Q: What does HSE06 with spin-orbit coupling give for BaCaSn (Pnma, orthorhombic)?
A: The theoretical VBM–CBM gap is 0.56 eV.

Task: estimate the r²SCAN result for ScTaBe2B2 (P-6m2, hexagonal).
Answer: theoretical VBM–CBM gap 0.00 eV

Task: estimate the HSE06 with spin-orbit coupling result for BaCaPb (Pnma, orthorhombic).
Answer: theoretical VBM–CBM gap 0.36 eV

Task: estimate the r²SCAN result for Cs2GaSbF6 (C2/m, monoclinic) (spin-unpolarized).
Answer: theoretical VBM–CBM gap 1.53 eV

Task: estimate the HSE06 result for Sr2EuSnS4 (P2/m, monoclinic).
Answer: theoretical VBM–CBM gap 1.73 eV

Task: estimate the DD-r2SCANH with spin-orbit coupling result for Ag2SiP2 (I-42d, tetragonal).
Answer: theoretical VBM–CBM gap 0.67 eV

Q: What does HSE06 give for BaCu2S4 (P4_2/mnm, tetragonal)?
A: The theoretical VBM–CBM gap is 0.65 eV.

Q: What does r²SCAN give for LiNbCo2H6 (Fm-3m, cubic) (spin-unpolarized)?
A: The theoretical VBM–CBM gap is 0.00 eV.

Task: estimate the PBE result for Cr2MnC2 (Pnma, orthorhombic).
Answer: theoretical VBM–CBM gap 0.00 eV

Task: estimate the r²SCAN result for SrEuSe2 (P6_3mc, hexagonal).
Answer: theoretical VBM–CBM gap 0.07 eV

Q: What does r²SCAN give for LiNiCr4S8 (F-43m)?
A: The theoretical VBM–CBM gap is 0.21 eV.

Q: What does HSE06 give for WSeICl2 (Immm)?
A: The theoretical VBM–CBM gap is 1.84 eV.

Task: estimate the HSE06 result for Rb2RaBr4 (I-42d).
Answer: theoretical VBM–CBM gap 5.37 eV

Task: estimate the HSE06 result for KAg3HgS3 (P-6c2, hexagonal).
Answer: theoretical VBM–CBM gap 1.50 eV

Q: What does HSE06 give for Mg2ScCr3O8 (C2)?
A: The theoretical VBM–CBM gap is 4.87 eV.

Q: What does HSE06 give for CdSi2Te (P222_1, orthorhombic)?
A: The theoretical VBM–CBM gap is 0.00 eV.

Task: estimate the PBE0 result for cubic perovskite RbHgF3.
Answer: theoretical VBM–CBM gap 3.08 eV

Task: estimate the HSE06 result for CsSb2Se4 (P-1, triclinic).
Answer: theoretical VBM–CBM gap 1.74 eV

Task: estimate the HSE06 result for Cs3AgI4 (P-42_1c, tetragonal).
Answer: theoretical VBM–CBM gap 4.22 eV

Task: estimate the PBE result for VWB (Cmcm, orthorhombic).
Answer: theoretical VBM–CBM gap 0.00 eV

Q: What does HSE06 give for TlAgF6 (R-3, rhombohedral)?
A: The theoretical VBM–CBM gap is 2.57 eV.

Q: What does r2SCAN+U give for Tl2CuGaF6 (I4/mmm, tetragonal) (spin-unpolarized)?
A: The theoretical VBM–CBM gap is 1.79 eV.

Q: What does r2SCAN+U give for Mg4Mn5V6O24 (I-4, tetragonal)?
A: The theoretical VBM–CBM gap is 2.17 eV.

Q: What does r²SCAN give for Co3Ru (P63/mmc)?
A: The theoretical VBM–CBM gap is 0.00 eV.

Q: What does HSE06 give for Rb2TiSb2S6 (P-1)?
A: The theoretical VBM–CBM gap is 1.46 eV.

Task: estimate the G0W0 with spin-orbit coupling result for LuOF (P2_1/c, monoclinic).
Answer: theoretical VBM–CBM gap 7.27 eV

Q: What does PBE give for La2Te2S (Ibam, orthorhombic)?
A: The theoretical VBM–CBM gap is 0.33 eV.

Task: estimate the DD-RSH-CAM with spin-orbit coupling result for Ba2PCl (R-3m, rhombohedral).
Answer: theoretical VBM–CBM gap 2.33 eV

Q: What does r2SCAN+rVV10 give for CuAlSnSe4 (I-4, tetragonal)?
A: The theoretical VBM–CBM gap is 0.92 eV.
When CuAlSnSe4 (tetragonal) is measured, the band gap is 1.9 eV.

Task: estimate the evGW0 result for Ca2RhH5 (P4/nmm, tetragonal).
Answer: theoretical VBM–CBM gap 1.44 eV

Task: estimate the HSEsol result for RbLiZn3S4 (R3m, rhombohedral).
Answer: theoretical VBM–CBM gap 2.96 eV

Task: estimate the r²SCAN result for NaRhPtZn3 (P6/mmm).
Answer: theoretical VBM–CBM gap 0.00 eV